Computed values

formula & symmetry & system & method & remark & formation energy [eV] \\
\hline
GaIn$_{3}$PAs$_{3}$ & P1, triclinic & $\mathrm{Vac_{In}}^{×}$ center (next to 2 As and 2 P), 32-atom supercell, elemental reference states & MACE-MPA-0+D3(BJ) (machine-learned potential) & - & 2.3 \\
Al$_{3}$Ga$_{3}$As$_{2}$Sb$_{4}$ & Pmm2, orthorhombic & $\mathrm{Ga_{Sb}}^{×}$ center (site 1 of 3), 24-atom supercell, elemental reference states & PBEsol & doubtful & 1.4 \\
Ge$_{4}$Si$_{11}$C & Cm, monoclinic & $\mathrm{Vac_{Si}}^{×}$ center (site 2 of 11), 32-atom supercell, elemental reference states & PET-MAD-S 1.6 (machine-learned potential) & - & 2.9 \\
La$_{4}$Ca$_{2}$As$_{3}$N$_{2}$ & I4/mmm, tetragonal & $\mathrm{Vac_{La}}^{×}$ center, 33-atom supercell, elemental reference states & PET-OMAD-S (machine-learned potential) & - & 1.8 \\
Sr4Bi2O & P21/m & neutral Sr vacancy (site 3 of 3), 28-atom cell, from the pure elements & vdW-DF3-opt2 & doubtful: it includes the strain energy of another functional's geometry & 3.2 \\
Sn$_{3}$Au$_{5}$In$_{6}$Ag & P1, triclinic & $\mathrm{Vac_{Sn}}^{×}$ center (site 2 of 3), 30-atom supercell, elemental reference states & r2SCAN+D3(BJ)-ATM & doubtful: it includes the strain energy of another functional's geometry & 0.6 \\
Cu$_{4}$Ti$_{3}$Ge$_{2}$ & P31m, trigonal & $\mathrm{Ge_{Cu}}^{×}$ center (12-fold site), 27-atom supercell, elemental reference states & PBEsol & - & 0.1 \\
caesium sulfide & Pnma, orthorhombic & $\mathrm{Vac_{Cs}}^{×}$ center (4-fold site), 48-atom supercell, Cs-rich conditions & PBEsol & - & 2.4 \\
RaSr2S3 & P-3m1 & neutral S vacancy (next to 6 Sr), 24-atom cell, from the pure elements & PBEsol & - & 4.7 \\
PdFe$_{3}$Ti$_{4}$ & P4/mmm, tetragonal & $\mathrm{Ti_{Fe}}^{×}$ center (site 2 of 3), 32-atom supercell, elemental reference states & r2SCAN+rVV10 & doubtful: it includes the strain energy of another functional's geometry & 0.7 \\
Ni$_{2}$P$_{2}$U & I4/mmm, #139 & neutral phosphorus-site vacancy, 25-atom supercell, elemental reference states & optPBE-vdW & doubtful: it includes the strain energy of another functional's geometry & 2.0 \\
In2Al2AsSb3 & P1 & neutral Al-on-As antisite, 32-atom cell, from the pure elements & SCAN & doubtful: it includes the strain energy of another functional's geometry & 2.4 \\